Calculated properties

| Formula | Case | Method | Remark | Result |
|---|---|---|---|---|
| rutile phase of TiO2 | (100) film clamped to the lattice of SnO2, space group Pnn2 | DFT (LDA) | not checked against measurements | elastic strain energy relative to the stress-free state 272.0 meV per formula unit; mean of the two in-plane principal stresses (tension taken as positive) 15.2 GPa; in-plane epitaxial strain applied through basal lattice constant a (positive for tension) 3.80 %; in-plane epitaxial strain applied through c (positive for tension) 9.34 % |
| amorphous Si3N4 with 4.3 NH2 and 4.3 NH per nm² | tricarbonyl(trimethylenemethane)ruthenium adsorbed on a full inhibitor layer of pivalic acid (bound by tBuCOOH + NH2* → C5H9O2* + NH3; 3.4 per nm²), less one molecule per cell,, 1.16 nm² cell, gas at 10 Pa | transition-state theory on r2SCAN+rVV10 | not checked against measurements; one patch of a glass that a learned potential made; the slab has a lower form; with estimated vibrations | log10 of the equilibrium site occupancy (fraction of sites) by the intact molecule at 250 °C, neglecting reactions -7.5 |
| hydrogenated amorphous silicon nitride (SiN:H) with 20% H (modelled as Si44N62H26) | reaction Si-H + H2O → Si-OH + H2 of one molecule with one Si-H bond, at one 1.48 Å bond picked as typical, with the attacked Si bonded to H at 1.48, N at 1.74, N at 1.75 and N at 1.78 Å, and the leaving H to 1 Si, before the molecule comes | r2SCAN+rVV10 | the glass is a bond-switching model | q_Bader(attacked Si) 2.97 e; atoms-in-molecules (AIM) net charge of the leaving hydrogen -0.66 e |
| the gas-phase dissociation SiHMe3⁺ → SiMe3⁺ + H | - | ωB97M-V//ωB97X-D3(BJ) | not checked against measurements | dissociation energy (T = 0 K) 0.48 eV |